With DFT-r2SCAN, we obtain for ScZrP2 (P63/mmc) a formation energy from the elements of -1.60 eV atom⁻¹. Calculations on TiOSe (P2_13, no. 198) (gap: G0W0, wavelength: 365, period: 100, width: 30, height: 150) with r²SCAN+U with the gap of G0W0@r²SCAN, with independent particles yield a n (film, λ = 365 nm) of 4.06 and an imaginary refractive index k of the film at 365 nm of 1.98. With strained cells' levels (r²SCAN, without spin-orbit coupling), we obtain for PbSnGeTe3 (Cm) (temperature: 600, bands: hse06, carriers: holes, doping: 19) a deformation potential constant for holes of 3.0 eV. Calculations on Hf(CN2)2 (Fddd, no. 70) with DFT-r2SCAN yield a r2SCAN high-frequency relative permittivity of 5.44. Calculations on Al4Ti3SnTa2Nb2O24 (Pm, no. 6) with DFT-r2SCAN yield an average volume per atom of 10.5 A^3/atom. With DFT-r2SCAN, we obtain for WRe2N (P-3m1, no. 164) a formation energy from the elements of -0.13 eV atom⁻¹. With DFT-r2SCAN, we obtain for AlNbO3 (P-1, no. 2) a density of 5.16 g/cm3, an energy above the convex hull of competing phases of 148 meV/atom and a cohesion energy of 6.51 eV atom⁻¹. Calculations on Ca2FePdH6 (Fm-3m, no. 225) with DFT-HSE06 yield a calculated energy band gap of 1.51 eV. With DFT-r2SCAN, we obtain for BiCuTe2 (R3m, no. 160) a magnetic moment of 0.00 μ_B/atom. Calculations on ZnSiSe3 (Cm, no. 8) with r²SCAN+rVV10 yield a magnetic moment of 0.00 μ_B/atom. With DFT-r2SCAN, we obtain for MnHg2In4Sn2 (P2/m, no. 10) a formation energy from the elements of 0.01 eV atom⁻¹. Calculations on Li2CaTiO4 (I-42m, no. 121) with DFT-r2SCAN yield a magnetic moment of 0.00 μ_B/atom.